Computed values

- monoclinic HfO₂, scandium–tantalum complex (Sc_Hf–Ta_Hf), charge +1, spin 1/2, about C1 symmetry, nucleus: O with 2 Hf at 2.03 to 2.11 Å and 1 Sc at 2.05 Å, 2.77 Å from the atom with the most spin: r2SCAN on HSE06 geometries (remark: in a test radical the isotropic part was over 25% off the all-electron value) ¹⁷O A_iso -10.1 MHz, anisotropic ¹⁷O hyperfine coupling constant b (A∥ = a + 2b) -9.59 MHz
- hexagonal La₂O₃, hafnium–yttrium complex (Hf_La–Y_La), charge 0, spin 1/2, about C1 symmetry, nucleus: O with 1 Y at 2.23 Å and 3 La at 2.34 to 2.59 Å, part of the defect, 4.9 Å from the atom with the most spin: HSE ¹⁷O A_iso -2.12 MHz, anisotropic ¹⁷O hyperfine coupling constant b (A∥ = a + 2b) -0.16 MHz, local spin population from Voronoi analysis 0.003 electrons
- beta-Ga₂O₃, beryllium–beryllium complex (Be_Ga–Be_Ga), charge -1, spin 1/2, on the Ga site with 4 O at a mean 1.84 Å and the Ga site with 4 O at a mean 1.84 Å, about Cs symmetry, nucleus: O with 3 Ga at 1.84 to 1.94 Å, 2.64 Å from the atom with the most spin: PBEsol on HSE06 geometries ¹⁷O A_iso -11.9 MHz, anisotropic ¹⁷O hyperfine coupling constant b (A∥ = a + 2b) -18.6 MHz, ¹⁷O nuclear quadrupole coupling e²Qq/h 4.10 MHz, local spin population from Voronoi analysis 0.114 electrons
- ordered Hf₀.₅Zr₀.₅O₂ (Pc, No. 7), iron substitutional on hafnium, polar orthorhombic phase, Hf and Zr in alternate (001) planes, charge +1, spin 5/2, about C1 symmetry, nucleus: O with 1 Fe at 1.86 Å and 2 Zr at 2.10 to 2.25 Å, 1.86 Å from the atom with the most spin: PBEsol on HSE06 geometries (remark: a lower, rearranged state exists; not a gapped ground state in this method) ¹⁷O A_iso -5.57 MHz, anisotropic ¹⁷O hyperfine coupling constant b (A∥ = a + 2b) 2.33 MHz, ¹⁷O nuclear quadrupole coupling e²Qq/h -4.26 MHz, local spin population from Voronoi analysis 0.134 electrons
- rutile GeO2 (P42/mnm), Mo on Ge's site, charge 0, spin 1, about D2h symmetry, nucleus: O with 3 Ge at 1.87 to 1.92 Å, 3.46 Å from the atom with the most spin, mean of 4 alike: r2SCAN on HSE06 geometries (remark: in a test radical the isotropic part was over 25% off the all-electron value) ¹⁷O A_iso -3.91 MHz, anisotropic ¹⁷O hyperfine coupling constant b (A∥ = a + 2b) -0.32 MHz
- baddeleyite (ZrO₂), silicon–oxygen complex (Si_Zr–Oᵢ), charge +1, spin 1/2, about C1 symmetry, nucleus: O with 3 Zr at 2.05 to 2.12 Å, 2.54 Å from the atom with the most spin: r2SCAN on HSE06 geometries (remark: in a test radical the isotropic part was over 25% off the all-electron value) ¹⁷O A_iso -3.40 MHz, anisotropic ¹⁷O hyperfine coupling constant b (A∥ = a + 2b) -4.05 MHz
- corundum (Al₂O₃), calcium–copper complex (Ca_Al–Cuᵢ), charge -1, spin 1/2, about C3 symmetry, nucleus: O with 4 Al at 1.80 to 2.00 Å, 4.42 Å from the atom with the most spin, mean of 3 alike: DD-PBE0 on HSE06 geometries (remark: this charge is never the stable one) ¹⁷O A_iso -9.06 MHz, anisotropic ¹⁷O hyperfine coupling constant b (A∥ = a + 2b) -0.59 MHz, local spin population from Voronoi analysis 0.004 electrons
- cubic Y2O3 (Ia-3), F on O's site next to F on O's site, charge -1, spin 1/2, about C1 symmetry, nucleus: O with 4 Y at 2.22 to 2.28 Å, 3.97 Å from the atom with the most spin: HSE ¹⁷O A_iso -14.3 MHz, anisotropic ¹⁷O hyperfine coupling constant b (A∥ = a + 2b) -3.46 MHz, local spin population from Voronoi analysis 0.065 electrons, l = 0 projected spin population in the atom's PAW sphere 0.002 electrons, p contribution to the site's PAW-sphere spin magnetisation 0.013 electrons
- MgO, osmium substitutional on magnesium, charge +2, spin 1, about D4h symmetry, nucleus: O with 1 Os at 2.05 Å and 5 Mg at 2.14 to 2.21 Å, 2.05 Å from the atom with the most spin, mean of 4 alike: r2SCAN on HSE06 geometries (remark: in a test radical the isotropic part was over 25% off the all-electron value) ¹⁷O A_iso -3.72 MHz, anisotropic ¹⁷O hyperfine coupling constant b (A∥ = a + 2b) -4.49 MHz
- alpha-quartz SiO2 (P3221), Hf on Si's site next to S on O's site, charge +3, spin 1/2, about C1 symmetry, nucleus: O with 1 S at 1.58 Å and 1 Si at 1.74 Å, 1.58 Å from the atom with the most spin: HSE ¹⁷O A_iso -20.8 MHz, anisotropic ¹⁷O hyperfine coupling constant b (A∥ = a + 2b) -30.9 MHz, ¹⁷O nuclear quadrupole coupling e²Qq/h -9.68 MHz, EFG asymmetry parameter η 0.19, local spin population from Voronoi analysis 0.169 electrons, l = 0 projected spin population in the atom's PAW sphere 0.004 electrons